First-principles data

Ge₂SnS₂Te (space group P3m1, No. 156); r2SCAN+SOC (remark: doubtful: the gap is so narrow that the bands may be inverted); electron effective mass 0.24 m0
strontium bismuth sulfide SrBi₂S₄ (space group R3̄m, No. 166); rVV10; C13 25.56 GPa; C33 47.97 GPa; C44 24.26 GPa; Poisson's ratio (Voigt–Reuss–Hill average) 0.258
CrCu3 (space group Fm-3m); DFT-HSE06 (remark: not the ground state); density of states within about 0.2 eV of the Fermi energy 0.314 states/eV per atom; spin polarisation in the vicinity of the Fermi level -2.47 %; C11 89.17 GPa; C12 110.6 GPa; C44 71.80 GPa; largest atomic spin magnetic moment 3.834 Bohr magnetons
Ba2Sc2Ag2Te5Se (space group Amm2); DFT-r2SCAN; mh* (harmonic average over directions) 0.343 m0; max. Γ phonon freq. (computed cell) 207.0 cm-1; ΔH_mix relative to BaScAgSe₃ (Cmcm) and BaScAgTe₃ (Cmcm) -0.279 meV atom⁻¹
Ge3Si (space group Pmma); GFN1-xTB (tight binding); mean atomic volume 23.7 Å3/atom
InGa₇Se₆S₂ (space group P3m1, No. 156), pressure: 0.5 GPa; HSE06+D3(BJ); computed lowest direct band-gap energy E_dir 1.793 eV
Cd2SiTe4 (space group I-42m); MACE-MPA-0+D3(BJ) (machine-learned potential); mean atomic volume 33.5 Å3/atom
BaOBr (space group C2/m, No. 12); mBEEF; computed lowest direct band-gap energy E_dir 3.435 eV